DFT results

Crystal; Symmetry; Theory; Remark; ΔE_mix vs. C2/m ZrTiS4 and C2/m HfTiS4 [meV per atom]
triclinic ordered Hf0.25Zr0.25Ti0.5S2; P-1, No. 2; MS1; doubtful: it includes the strain energy of another functional's geometry; 0.743